bare Cu(111) surface, reaction Hf(NMe2)4 → C8H23HfN4* + H* (by C-H scission; Hf(NMe2)4 = tetrakis(dimethylamido)hafnium) at a full inhibitor layer of methanethiol (bound by MeSH → CH3S* + ½ H2; 6.1 per nm²), less one molecule per cell,, 1.48 nm² cell by rev-vdW-DF2//r2SCAN+rVV10 (remark: not checked against measurements; a product has no bond to the surface, and might desorb; the inhibitors move aside, over an unknown barrier) → final-state energy with products adsorbed, relative to reactants at infinite separation 0.16 eV
decomposition of chemisorbed or physisorbed SiH3F to surface-bound SiH2F and H on Si/Ti-terminated Ti5Si3(0001) by RPBE//rev-vdW-DF2 (remark: not checked against measurements; the program warned about an electronic state; its magnetic state may differ from rev-vdW-DF2's) → surface reaction energy ΔE, each adsorbate in its own cell -0.86 eV